| Compound | Symmetry | Case | Theory | Frequency of the lowest Γ-point optical mode (negative values denote imaginary frequencies) [cm-1] | Average high-frequency dielectric constant | Isotropically averaged refractive index n(λ → ∞) | measured |
|---|---|---|---|---|---|---|---|
| KHF2 | I4/mcm, no. 140 | uniaxial ε_[100] = +1.5%, ε_⊥ = 0 | LDA | 103.5 | 2.016 | 1.420 | unstrained KHF2 (I4/mcm): refractive index = 1.352 (at 589 nm, middle principal value) |